SCAN gives CdPtAgGa in F-43m a N(E) within ~0.2 eV of E$_{F}$ of 0.305 states/eV per atom and an average v$_{F}$ of 10.85 10⁵ m/s.